Calculated properties

r2SCAN+U predicts that Fe2O18Se6Sr3 (No. 167) has an electric field gradient (EFG) Vzz at strontium nuclei of 5.13 ×10²¹ V/m², a strontium electric field gradient (EFG) asymmetry parameter of 0.96, a magnitude of e²qQ/h at the Sr site of 37.8 MHz, a max. NQR freq. (Sr) of 5.81 MHz, an electric field gradient (EFG) Vzz at selenium nuclei of -36.0 ×10²¹ V/m² and a selenium electric field gradient (EFG) asymmetry parameter of 0.15. r2SCAN gives Au4Ba2BiSn3 (No. 115) an electric field gradient (EFG) Vzz at barium nuclei of 2.26 ×10²¹ V/m², a barium electric field gradient (EFG) asymmetry parameter of 0.68, a magnitude of e²qQ/h at the Ba site of 12.9 MHz, a max. NQR freq. (Ba) of 6.93 MHz, an electric field gradient (EFG) Vzz at bismuth nuclei of -38.6 ×10²¹ V/m² and a bismuth electric field gradient (EFG) asymmetry parameter of 0.00.